Computed values

a-GaZnO (Ga:Zn = 1:1), Zn atom (bonded to 4 O at 1.93 to 2.01 Å), defect-free, quenched sample 2 | HSE06 on r²SCAN geometries (remark: such values missed their lab check; a learned potential made the glass) | zinc-67 quadrupolar coupling C_Q -14.5 MHz
glassy InGaZnO4, Zn atom (bonded to 5 O and 1 H; to 5 O without the defect; 1.84 Å from the defect) at an O vacancy holding two H (charge 0; as two H on metals; the missing O was bonded to 1 In and 2 Ga; nearest metals Ga at 2.0 Å, Ga at 2.0 Å, In at 2.4 Å, Zn at 2.9 Å and Zn at 3.0 Å) | LAK on r²SCAN geometries (remark: such values missed their lab check; a learned potential made the glass) | zinc-67 quadrupolar coupling C_Q -15.6 MHz
amorphous In-Zn oxide (In:Zn = 1:3), Zn atom (bonded to 4 O at 1.99 to 2.01 Å), defect-free, quenched sample 2 | LAK on r²SCAN geometries (remark: such values missed their lab check; a learned potential made the glass) | zinc-67 quadrupolar coupling C_Q -12.8 MHz
amorphous In-Ga-Zn oxide (In:Ga:Zn = 1:1:4), Zn atom (bonded to 5 O; 2.49 Å from the defect) at interstitial H (charge -1; as a hydroxyl; nearest metals In at 2.4 Å, Zn at 2.5 Å, In at 2.6 Å, Zn at 2.6 Å and Ga at 3.5 Å) | LAK on r²SCAN geometries (remark: such values missed their lab check; a learned potential made the glass; it may ionize in a larger cell; metals trap two of the electrons, and in HSE06 such forms are almost never as stable as charge +1) | zinc-67 quadrupolar coupling C_Q 12.0 MHz